DFT results

Si$_7$Sb [Amm2, orthorhombic], dopant pair: middle / DFT (PBEsol) / pair binding energy (negative = bound): 0.200 eV
Li8I7Br [Fmmm], close pair / DFT (PBEsol) / pair binding energy (negative = bound): -0.019 eV
Sc$_6$Ga$_2$CN$_7$ [R$\bar{3}$m, rhombohedral], dopant pair: middle / r2SCAN meta-GGA / pair binding energy (negative = bound): -0.082 eV
In$_3$Al$_6$CN$_8$ [P1, triclinic], dopant pair: middle / SevenNet-0+D3(BJ) (machine-learned potential) / pair binding energy (negative = bound): -0.149 eV
B11SiAs2 [P1], far pair / LAK (remark: doubtful: it includes the strain energy of another functional's geometry) / pair binding energy (negative = bound): 1.179 eV
Mg$_6$Zn$_6$S$_5$ClSe$_6$ [Cm, monoclinic], far configuration / CHGNet 0.3.0+D3(BJ) (machine-learned potential) / pair binding energy (negative = bound): -0.326 eV
Re$_{18}$SeN$_5$ [R3, rhombohedral], far configuration / DFT (PBEsol) (remark: doubtful) / pair binding energy (negative = bound): -0.029 eV
PbCu₇AgN₃ [No. 8], middle one of the dopant pairs / DFT (PBEsol) (remark: doubtful: the cells may differ in a second way, such as a distortion that only some of them made, so their differences needn't come from the stated change) / pair binding energy (negative = bound): -0.925 eV
Ga$_5$AlSiAs$_5$ [R3, rhombohedral], short dopant–dopant distance / PBE+D3(BJ) (remark: doubtful: it includes the strain energy of another functional's geometry) / pair binding energy (negative = bound): -0.152 eV
Si$_8$Ge$_7$S [R3m, rhombohedral], far configuration / DFT (PBE) (remark: doubtful: it includes the strain energy of another functional's geometry) / pair binding energy (negative = bound): 0.352 eV
Si$_6$BiGe$_5$ [P1, triclinic], dopant pair: middle / DFT (PBE) (remark: doubtful: it includes the strain energy of another functional's geometry) / pair binding energy (negative = bound): -0.184 eV
Si$_8$C$_7$N [P$\bar{4}$m2, tetragonal], far configuration / DFT (PBE) (remark: doubtful: it includes the strain energy of another functional's geometry) / pair binding energy (negative = bound): 0.295 eV
Zn$_{15}$P$_2$S$_{13}$ [P1, triclinic], far configuration / MACE-MPA-0 (machine-learned potential) / pair binding energy (negative = bound): 0.045 eV
tungsten gallium silicide W$_9$Ga$_2$Si$_{16}$ [P1, triclinic], far configuration / r²SCAN+SOC (remark: doubtful: it includes the strain energy of another functional's geometry) / pair binding energy (negative = bound): 0.143 eV
W$_6$PS$_5$Se$_6$, nanosheet, dopant pair: middle / DFT (PBEsol) (remark: doubtful: it includes the strain energy of another functional's geometry) / pair binding energy (negative = bound): -0.050 eV
Mo$_4$S$_2$AsTe$_5$ [Cm, monoclinic], dopant pair: middle / rVV10 (remark: doubtful) / pair binding energy (negative = bound): 0.344 eV
Tl$_6$SeI$_5$ [Imm2, orthorhombic], far configuration / r2SCAN meta-GGA (remark: doubtful: it includes the strain energy of another functional's geometry) / pair binding energy (negative = bound): -0.258 eV
lithium zinc silicide Li$_7$ZnSi$_4$ [R$\bar{3}$m, rhombohedral], far configuration / r2SCAN meta-GGA (remark: doubtful) / pair binding energy (negative = bound): 0.089 eV
GaSn7Ge8 [Cm], close pair / GFN1-xTB (tight binding) / pair binding energy (negative = bound): 0.340 eV
intermetallic NiPt$_7$ [P4/mmm, tetragonal], far configuration / DFT (PBEsol) (remark: doubtful) / pair binding energy (negative = bound): -0.147 eV
InSi$_9$C$_{10}$ [Pm, monoclinic], short dopant–dopant distance / r2SCAN meta-GGA (remark: doubtful: it includes the strain energy of another functional's geometry) / pair binding energy (negative = bound): -0.442 eV
ordered Hf$_6$AsS$_{9.5}$Se$_{1.5}$ [R3, rhombohedral], dopant pair: middle / PBE+D3(BJ) / pair binding energy (negative = bound): -0.157 eV
ordered Sn$_3$Si$_{6.5}$Ge$_{10.5}$Al [P1, triclinic], far configuration / r2SCAN meta-GGA / pair binding energy (negative = bound): 0.298 eV
Ge$_9$Si$_{11}$P [P1, triclinic], far configuration / SevenNet-0 (machine-learned potential) / pair binding energy (negative = bound): -0.032 eV